the gas-phase dissociative electron attachment e⁻ + TaFCl2 → TaFCl⁻ + Cl by ωB97M-V//ωB97X-D3(BJ) (remark: not checked against measurements; a ground state's spin is unsure; spin-contaminated) → thermochemical threshold energy at 0 K 3.43 eV
N_O in amorphous In-Zn oxide (In:Zn = 1:1), charge -1, as a nitride ion, with N bonded to In at 2.08 Å, In at 2.14 Å, In at 2.14 Å, In at 2.16 Å by r²SCAN (remark: a learned potential made the glass) → highest harmonic wavenumber of the defect's atoms, with the host held 656 cm-1, Bader charge of that N -1.52 e
bare TiN(100), inhibitor layer of trichloro(propyl)silane (bound by Si(nPr)Cl3 → SiC3H7Cl2* + Cl*), 1.78 nm² cell, 0.6 molecules per nm² by r2SCAN+rVV10 (remark: its electronic state is in doubt) → work function 3.57 eV
amorphous Ga-Zn-O with Ga:Zn = 1:1, O atom (neighbours Ga at 1.86 Å (which has 4 O), Ga at 1.88 Å (4 O), Zn at 2.12 Å (5 O); H at 2.27 Å; 2.27 Å from the defect) at interstitial H (charge 0; as H on metal; nearest metals Zn at 1.8 Å, Zn at 1.9 Å, Ga at 2.5 Å, Ga at 3.2 Å and Zn at 3.5 Å) by r²SCAN (remark: a learned potential made the glass; the structure isn't a minimum in HSE06; this form is never the stable one in HSE06) → net s spin on the atom (in its PAW sphere) 0.003 electrons, net p spin on the atom (in its PAW sphere) 0.083 electrons
zinc-blende CdS, tantalum at an interstitial site (Taᵢ), chemical potentials referenced to the elemental phases by HSE06 (remark: a lower state may be missing; an unsure finite-size correction; a hybrid suits this metal reservoir poorly; not checked against measurements) → formation energy with Fermi level at valence band top (charge +5) -2.29 eV
GaMe3 adsorbed on bare rutile TiO2(110), coverage 0.87 per nm², intact by r2SCAN+rVV10 (remark: not checked against measurements; depends on the slab's thickness; at best metastable, as a reacted form is lower in r2SCAN+rVV10) → adsorption energy (negative if bound) -0.89 eV
Co_3 on clean RuO₂(110), most stable structure located, not reacted with the substrate by RPBE (remark: the same calculation in r2SCAN+rVV10 missed its lab check; rests on an intact structure that is metastable against reacting with the surface; the slab's magnetism may be an artefact) → binding energy per atom against isolated adatoms (positive if bound) 0.25 eV, energy to detach one atom as an isolated adatom 0.71 eV, energy per atom relative to the bulk metal 1.15 eV, binding energy per atom against free atoms (positive if bound) 3.21 eV
hydroxylated monoclinic ZrO₂(1̄11) with 4.5 μ-OH per nm², after adsorbing 6.0 HF/nm², surface area of 1.33 nm² per cell by r2SCAN+rVV10 (remark: a rebuilt layer, which a real surface needn't reach; from a provisional projection) → mean ICOHP of the intact back bonds to O before the modification (surface Zr bonded to 2 F of the added atoms) -4.16 eV, mean ICOHP of the intact back bonds to O after the modification (surface Zr bonded to 2 F of the added atoms) -4.18 eV
amorphous indium gallium zinc oxide with an atomic ratio of In:Ga:Zn = 3:1:2, O atom (bonded to 3 In and 1 Zn at 1.99 to 2.31 Å), melt-quench model no. 7, without defects by r2SCAN with semicore states (remark: such values missed their lab check; a learned potential made the glass) → quadrupole coupling C_Q of ¹⁷O 2.67 MHz
monoclinic HfO₂, aluminum–vacancy complex (AlHf–VO), charge +2, spin 1/2, on the O site with 3 Hf at a mean 2.08 Å, about C1 symmetry, nucleus: Hf with 7 O at 2.03 to 2.25 Å, 4.69 Å from the atom with the most spin by DD-PBE0 on HSE06 geometries (remark: the isotropic part lacks core polarization) → isotropic ¹⁷⁷Hf hyperfine coupling a 3.43 MHz, axial ¹⁷⁷Hf hyperfine coupling b (A∥ = a + 2b) 1.04 MHz
Pt2Sn3 (P63/mmc), r2SCAN structure by HSE06 + Boltzmann transport with a constant mean free path (remark: the same calculation in r2SCAN missed its lab check; so anisotropic that a polycrystal's value can lie far from the mean) → ordinary weak-field Hall coefficient at 295 K (negative if electron-like) (field along a) 0.224 ×10⁻¹⁰ m³/C, ordinary weak-field Hall coefficient at 295 K (negative if electron-like) (field along c) 1.07 ×10⁻¹⁰ m³/C, ordinary weak-field Hall coefficient at 295 K (negative if electron-like) (averaged over directions) 0.506 ×10⁻¹⁰ m³/C
bixbyite In₂O₃ (Ia3̄), copper atom occupying an indium lattice site (CuIn), In site type: 6 × O at mean 2.19 Å, spin polarization 2 μB at q = 0 and 1 μB at q = -1, metastable minimum used for q = 0 by DD-r2SCAN (remark: the host also self-traps holes; such values missed their lab check) → vertical emission energy if radiative (hole capture at charge -1) 0.90 eV, vertical photoionization energy (hole release from charge 0) 2.90 eV
elementary step AlI₂* + CuI* → AlI₃* + Cu* on Al-terminated θ-CuAl₂(001) by harmonic transition-state theory on RPBE//rev-vdW-DF2 (remark: the saddle is only one stage's, and another may be higher; DFT didn't follow the whole path) → log10 of the forward rate constant in s⁻¹ (200 °C, per site at unit coverages) 6.4, log10 of the forward rate constant in s⁻¹ (300 °C, per site at unit coverages) 7.4, log10 of the forward rate constant in s⁻¹ (400 °C, per site at unit coverages) 8.1
Ti-doped Pbcn Hf₀.₅Zr₀.₅O₂ (6.25 cat.% Ti), zero pressure, one Hf₁₅Zr₁₅Ti₂O₆₄ SQS by r2SCAN+rVV10 → effective coordination number of Ti 5.6, mean bond length of Ti 1.967 Å, effective coordination number of Hf 5.8, mean bond length of Hf 2.079 Å, effective coordination number of Zr 5.8, mean bond length of Zr 2.095 Å
stepped Si(001)-2x1:H surface, SB steps, rebonded edge structure, reaction SnCl4(g) + H* → SnCl3* + HCl(g) (exchange with a surface group; the two bonds swap partners) at a surface Si atom that is rebonded to a step, A = 4.73 nm² per surface cell by r2SCAN+rVV10 → zero-point correction to the adsorption energy before reaction 0.01 eV, zero-point correction to the reaction energy (from the separated reactants to the separated products) -0.04 eV
amorphous Ga-Zn-O with Ga:Zn = 5:1, O atom (neighbours Ga at 1.85 Å (which has 4 O), Ga at 1.86 Å (4 O), Ga at 1.92 Å (4 O); 2.78 Å from the defect) at an O vacancy holding one H (charge +1; as H on metal; the missing O was bonded to 2 Ga and 2 Zn; nearest metals Ga at 1.9 Å, Zn at 2.0 Å, Zn at 2.3 Å, Ga at 2.4 Å and Ga at 3.2 Å) by LAK on r2SCAN geometries (remark: such values missed their lab check; a learned potential made the glass) → quadrupole coupling C_Q of ¹⁷O 5.57 MHz, field-gradient asymmetry η 0.55
Zn-Zr co-doped wurtzite AlN with 8.33% Zn and 8.33% Zr on the cation sites, (0001) film, biaxial strain ε = +1%, one quasi-random cation arrangement in an Al₄₀Zn₄Zr₄N₄₈ cell by r²SCAN (remark: the same calculation in r2SCAN+rVV10 missed its lab check) → electromechanical coupling kt² 10.4 %
gaseous BuPO3H2, name: butylphosphonic acid by B2GP-PLYP-D3(BJ)//ωB97X-D3(BJ) (remark: not checked against measurements) → adiabatic ionization energy (the cation is rearranged) 8.56 eV
NaTl-type LiZn by r²SCAN (remark: not checked against measurements) → Fermi surface area summed over both spins 36.1 Å⁻², mean Fermi velocity 11.3 ×10⁵ m/s, density of states at the Fermi level 0.293 states/(eV atom)
H transfer from NH₃* to iPr-amd* to form HiPr-amd* and NH₂* on Cu(111), HiPr-amd: N,N'-diisopropylacetamidine, iPr-amd: N,N'-diisopropylacetamidinate by rev-vdW-DF2 (remark: not checked against measurements) → reaction energy (each species adsorbed separately) 0.36 eV
CH₃-adsorbed α-quartz SiO₂ (0001) surface, 9.7 geminal silanol groups/nm², undissociated, 0.70 molecules/nm² by rev-vdW-DF2//r2SCAN+rVV10 (remark: the same calculation in r2SCAN+rVV10 missed its lab check) → adsorption energy (negative if bound) -0.15 eV
Mo adatom on Ru(0001) by r2SCAN+rVV10 → distance to the nearest Ru atom (at the easiest hop's saddle) 2.26 Å, height above the clean surface's outermost atom (at the easiest hop's saddle) 1.74 Å, Bader charge (at the easiest hop's saddle) 0.50 e, magnitude of its Hirshfeld spin moment (at the easiest hop's saddle) 0.00 μB
wurtzite AlN doped with 16.7% Lu on the cation sites, (0001) film, biaxial strain ε = +2%, one quasi-random cation arrangement in an Al₄₀Lu₈N₄₈ cell by PBEsol (remark: not checked against measurements) → lattice constant a 3.278 Å, lattice constant c 4.953 Å
Σ19 (532)[1̄11] symmetric tilt grain boundary in CsCl-type NiAl by PBEsol (remark: not checked against measurements; may depend on the cell's size) → work of separation 3.30 J/m²